formula	symmetry	functional	remark	energy of formation [eV/atom]
Pd2Sc7Te2	No. 44	HSE06	-	-0.92
Bi2CaLi2Na2	No. 166	vdW-DF-C09	-	-0.63
Cu12Sn3Sb	Fmm2	r²SCAN	doubtful: it includes the strain energy of another functional's geometry	0.04
antiperovskite SnY3C	-	TM	-	-0.78
ReNa3H6	No. 225	r²SCAN	-	-0.09
Ga2STe2	No. 166	GAM	doubtful: it includes the strain energy of another functional's geometry	-0.02
Rh5ScSb	No. 123	PBEsol	-	-0.36
TlGaMn4	No. 65	SevenNet-l3i5 (machine-learned potential)	doubtful: it relaxed to a cell whose proportions differ from the given one's by over 8%	0.21
Cs2NaMnClF5	I4mm	PBEsol	-	-2.48
Ni7Hf	No. 187	MACE-MPA-0 (machine-learned potential)	-	-0.19
Zn3PdBa	No. 221	LDA+SOC	-	-0.29
Ru3IrZr2	No. 166	vdW-DF-C09	doubtful: it includes the strain energy of another functional's geometry	-0.44